Calculated properties

Compound; Space group; Case; Method; Remark; Surface formation energy [J/m²]
Cd₄SnS₄Se; R3m; (112̄0) facet, 5.8 Å film; PET-OMat-S (machine-learned potential); doubtful: the cell's symmetry or starting geometry may have kept it from a lower structure; 0.47
MoCr₄; I4/m; (100) facet, 16.1 Å film; HSE; doubtful: it includes the strain energy of another functional's geometry; 3.66
Pt3Ni2Au; P4/mmm; (110) surface, 7.7 Å film; GGA-PBEsol; -; 2.11
Sc₂CrH₆; Fm3̄m; (111) facet, 15.0 Å film; PET-OMat-S+D3(BJ) (machine-learned potential); -; 1.37
Y2Cu2GeSn; P3m1; (11-20) surface, 6.5 Å film; HSE; doubtful: it includes the strain energy of another functional's geometry; 1.43
CsO₄Br; I4₁/amd; (001) facet, 7.4 Å film; HSE; -; 0.08
Zn₂GaNO₂; Cmc2₁; (100) facet, 4.8 Å film; DFT-LDA; doubtful: it includes the strain energy of another functional's geometry; 1.07
L12 MnNi₃; Pm3̄m; (311) facet, 5.3 Å film; vdW-DF; doubtful: it includes the strain energy of another functional's geometry; 2.46
Ti₃Co₂Ga₃; P6̄2m; (101̄0) facet, 5.7 Å film; DFT-LDA; doubtful: it includes the strain energy of another functional's geometry; 2.62
BaLaPd₂Sb₂; P3̄m1; (112̄0) facet, 4.6 Å film; r²SCAN; -; 0.90
Ra2GeO4; I4/mmm; (001) surface, 20.0 Å film; PET-MAD-S 1.6 (machine-learned potential); -; 0.29
ZrPtGa₂; Pnma; (001) facet, 19.7 Å film; HSE12; doubtful: it includes the strain energy of another functional's geometry; 2.09
Sr₂YTaO₆; P2₁/c; (010) facet, 11.7 Å film; r²SCAN+D3(BJ)-ATM; -; 1.43
SrZnF₄; I4₁/a; (001) facet, 11.6 Å film; HSE; -; 0.43
Mg5Pt3; I4/mcm; (101) surface, 7.0 Å film; HISS; doubtful: it includes the strain energy of another functional's geometry; 1.13
FrAgF5; C2/m; (100) surface, 13.3 Å film; OFR2; doubtful: it includes the strain energy of another functional's geometry; 0.13
Heusler DyPd₂Sn; -; (110) facet, 9.5 Å film; SevenNet-l3i5 (machine-learned potential); -; 0.69
Cs₂SnCl₆; P3̄m1; (101̄0) facet, 18.7 Å film; r²SCAN; -; 0.13
NaMg₂AlS₄; I4̄2m; (100) facet, 6.0 Å film; WC; doubtful: it includes the strain energy of another functional's geometry; 0.72
Pt₂Au₃Ag₂; C2/m; (100) facet, 9.5 Å film; r²SCAN; -; 1.32
NiTe; I4/m; (100) facet, 4.5 Å film; r²SCAN; -; 0.45
ScCrO₃; Pnma; (001) facet, 10.0 Å film; r²SCAN+rVV10; "not the ground state; doubtful: it includes the strain energy of another functional's geometry"; 2.17
TaAu₅; Amm2; (010) facet, 8.4 Å film; PET-OMAD-S (machine-learned potential); doubtful: the cells may differ in a second way, such as a distortion that only some of them made, so their differences needn't come from the stated change; 1.33
RbPbTlBr₆; P312; (112̄0) facet, 3.8 Å film; r²SCAN; -; 0.12
Be2Y2SiO7; P-421m; (100) surface, 10.9 Å film; HSE; -; 1.31
MgZn₄S₄Se; Imm2; (100) facet, 5.8 Å film; MACE-MPA-0 (machine-learned potential); -; 0.46
Ru₃Ni; P6̄m2; (112̄0) facet, 4.0 Å film; HISS; doubtful: it includes the strain energy of another functional's geometry; 3.15
Ti₄AuIn₃; P4/mmm; (110) facet, 4.2 Å film; GGA-PBEsol; -; 1.50
ordered PbS₀.₂Te₀.₈; R3̄m; (112̄0) facet, 6.7 Å film; GGA-PBEsol; -; 0.51
Ru₄Rh₃; P6₃/m; (0001) facet, 6.4 Å film; GGA-PBEsol; -; 2.81
YF₃; P3̄c1; (0001) facet, 3.5 Å film; SevenNet-l3i5 (machine-learned potential); -; 0.44
CuZn₃Ga; Cmcm; (010) facet, 23.0 Å film; r²SCAN; -; 1.04